DFT results

Task: estimate the GGA-PBEsol result for RbPS3 in Immm.
Answer: bulk modulus B0 10 GPa

Q: What does MACE-MPA-0 (machine-learned potential) give for AlBiSe2 in C2/c?
A: The bulk modulus B0 is 60 GPa.

Task: estimate the rVV10 result for MnZnS2 in P-4m2.
Answer: bulk modulus B0 30 GPa

Task: estimate the PET-OMAD-S (machine-learned potential) result for Zr5MoSi4 in P4/m.
Answer: bulk modulus B0 139 GPa